[DFT-LDA] Co2Se (space group No. 63), using the Co2Te cell parameters: magnetization M = 0.7 μB per atom
[DFT-LDA] Mg2Cr2O7 (space group No. 12), magnetic ordering: 120° spiral: magnetization M = 0.0 μB per atom